DFT results

[AM05] Nb6InSn in No. 200 (remark: doubtful: it includes the strain energy of another functional's geometry): mixing energy relative to Nb3Sn and Nb3In in the Pm-3n structure = 0.482 meV per atom